gaseous TeHEt, name: ethylhydridotellurium
functional: binary-encounter-Bethe (BEB) theory on G0W0 levels//ωB97X-D3(BJ)
remark: not checked against measurements
electron energy at the peak of the ionization cross section: 60 eV

gaseous SbH2(OiPr), name: dihydrido(isopropoxo)antimony
functional: binary-encounter-Bethe (BEB) theory on G0W0 levels//ωB97X-D3(BJ)
remark: not checked against measurements
electron energy at the peak of the ionization cross section: 70 eV

gaseous Te(CF3)2, name: bis(trifluoromethyl)tellurium
functional: binary-encounter-Bethe (BEB) theory on G0W0 levels//ωB97X-D3(BJ)
remark: not checked against measurements
electron energy at the peak of the ionization cross section: 100 eV

gaseous Si(OH)(OEt), name: ethoxo(hydroxo)silicon
functional: binary-encounter-Bethe (BEB) theory on G0W0 levels//ωB97X-D3(BJ)
remark: not checked against measurements
electron energy at the peak of the ionization cross section: 77 eV

gaseous H3PO3, name: phosphonic acid
functional: binary-encounter-Bethe (BEB) theory on G0W0 levels//ωB97X-D3(BJ)
remark: not checked against measurements
electron energy at the peak of the ionization cross section: 91 eV

gaseous SiH2Et, name: ethyldihydridosilicon
functional: binary-encounter-Bethe (BEB) theory on G0W0 levels//ωB97X-D3(BJ)
remark: not checked against measurements
electron energy at the peak of the ionization cross section: 64 eV

gaseous AlF(OH)2, name: fluorodihydroxoaluminium
functional: binary-encounter-Bethe (BEB) theory on G0W0 levels//ωB97X-D3(BJ)
remark: not checked against measurements
electron energy at the peak of the ionization cross section: 94 eV

gaseous BCl2(NMe2), name: dichloro(dimethylamino)borane
functional: binary-encounter-Bethe (BEB) theory on G0W0 levels//ωB97X-D3(BJ)
remark: not checked against measurements
electron energy at the peak of the ionization cross section: 72 eV

gaseous SiH(NMe2)3, name: tris(dimethylamino)silane (3DMAS)
functional: binary-encounter-Bethe (BEB) theory on G0W0 levels//ωB97X-D3(BJ)
remark: not checked against measurements
electron energy at the peak of the ionization cross section: 72 eV

gaseous GeMe3F, name: fluorotrimethylgermane
functional: binary-encounter-Bethe (BEB) theory on G0W0 levels//ωB97X-D3(BJ)
remark: not checked against measurements
electron energy at the peak of the ionization cross section: 77 eV

gaseous SiCl2(thf), name: dichloro(tetrahydrofuran)silicon
functional: binary-encounter-Bethe (BEB) theory on G0W0 levels//ωB97X-D3(BJ)
remark: not checked against measurements
electron energy at the peak of the ionization cross section: 70 eV

gaseous SeI, name: selenium monoiodide
functional: binary-encounter-Bethe (BEB) theory on G0W0 levels//ωB97X-D3(BJ)
remark: not checked against measurements
electron energy at the peak of the ionization cross section: 53 eV

gaseous Sb(SiMe3), name: (trimethylsilyl)antimony
functional: binary-encounter-Bethe (BEB) theory on G0W0 levels//ωB97X-D3(BJ)
remark: not checked against measurements
electron energy at the peak of the ionization cross section: 60 eV

gaseous AlBr2, name: aluminium dibromide
functional: binary-encounter-Bethe (BEB) theory on G0W0 levels//ωB97X-D3(BJ)
remark: not checked against measurements
electron energy at the peak of the ionization cross section: 56 eV

gaseous SnH3Br, name: bromotrihydridotin
functional: binary-encounter-Bethe (BEB) theory on G0W0 levels//ωB97X-D3(BJ)
remark: not checked against measurements
electron energy at the peak of the ionization cross section: 57 eV

gaseous B(GeH3)Cl2, name: dichloro(germyl)borane
functional: binary-encounter-Bethe (BEB) theory on G0W0 levels//ωB97X-D3(BJ)
remark: not checked against measurements
electron energy at the peak of the ionization cross section: 65 eV

gaseous Zn(nBu), name: butylzinc
functional: binary-encounter-Bethe (BEB) theory on G0W0 levels//ωB97X-D3(BJ)
remark: not checked against measurements
electron energy at the peak of the ionization cross section: 74 eV

gaseous TeF3, name: tellurium trifluoride
functional: binary-encounter-Bethe (BEB) theory on G0W0 levels//ωB97X-D3(BJ)
remark: not checked against measurements
electron energy at the peak of the ionization cross section: 100 eV

gaseous GaMe(OiPr), name: isopropoxo(methyl)gallium
functional: binary-encounter-Bethe (BEB) theory on G0W0 levels//ωB97X-D3(BJ)
remark: not checked against measurements
electron energy at the peak of the ionization cross section: 76 eV

gaseous SiH(OH), name: hydrido(hydroxo)silicon
functional: binary-encounter-Bethe (BEB) theory on G0W0 levels//ωB97X-D3(BJ)
remark: not checked against measurements
electron energy at the peak of the ionization cross section: 68 eV

gaseous AlCpH2, name: (cyclopentadienyl)dihydridoaluminium
functional: binary-encounter-Bethe (BEB) theory on G0W0 levels//ωB97X-D3(BJ)
remark: not checked against measurements
electron energy at the peak of the ionization cross section: 67 eV

gaseous Bi(OtBu), name: (tert-butoxo)bismuth
functional: binary-encounter-Bethe (BEB) theory on G0W0 levels//ωB97X-D3(BJ)
remark: not checked against measurements
electron energy at the peak of the ionization cross section: 68 eV

gaseous InMe2(OSiH3), name: dimethyl(siloxo)indium
functional: binary-encounter-Bethe (BEB) theory on G0W0 levels//ωB97X-D3(BJ)
remark: not checked against measurements
electron energy at the peak of the ionization cross section: 74 eV

gaseous Si(OMe)3(Me-amd), name: (N,N'-dimethylacetamidinato)trimethoxysilane
functional: binary-encounter-Bethe (BEB) theory on G0W0 levels//ωB97X-D3(BJ)
remark: not checked against measurements
electron energy at the peak of the ionization cross section: 78 eV

gaseous SiMe2(SiH3), name: dimethyl(silyl)silicon
functional: binary-encounter-Bethe (BEB) theory on G0W0 levels//ωB97X-D3(BJ)
remark: not checked against measurements
electron energy at the peak of the ionization cross section: 62 eV

gaseous TeCl(NEt2), name: chloro(diethylamido)tellurium
functional: binary-encounter-Bethe (BEB) theory on Hartree-Fock orbitals with an ωB97M-V threshold
remark: not checked against measurements
electron energy at the peak of the ionization cross section: 70 eV

gaseous Al(CF3)3, name: tris(trifluoromethyl)aluminium
functional: binary-encounter-Bethe (BEB) theory on Hartree-Fock orbitals with an ωB97M-V threshold
remark: not checked against measurements; its ionization threshold is unsure
electron energy at the peak of the ionization cross section: 120 eV

gaseous Te(NCO)2, name: bis(isocyanato)tellurium
functional: binary-encounter-Bethe (BEB) theory on G0W0 levels//ωB97X-D3(BJ)
remark: not checked against measurements
electron energy at the peak of the ionization cross section: 80 eV

gaseous Te(NHMe)(NEtMe), name: (ethylmethylamido)(methylamido)tellurium
functional: binary-encounter-Bethe (BEB) theory on Hartree-Fock orbitals with an ωB97M-V threshold
remark: not checked against measurements
electron energy at the peak of the ionization cross section: 70 eV

gaseous chd, name: 1,3-cyclohexadiene
functional: binary-encounter-Bethe (BEB) theory on G0W0 levels//ωB97X-D3(BJ)
remark: not checked against measurements
electron energy at the peak of the ionization cross section: 72 eV

gaseous ClCO, name: chloroformyl radical
functional: binary-encounter-Bethe (BEB) theory on G0W0 levels//ωB97X-D3(BJ)
remark: not checked against measurements
electron energy at the peak of the ionization cross section: 82 eV

gaseous As(vinyl)3, name: trivinylarsine
functional: binary-encounter-Bethe (BEB) theory on G0W0 levels//ωB97X-D3(BJ)
remark: not checked against measurements
electron energy at the peak of the ionization cross section: 68 eV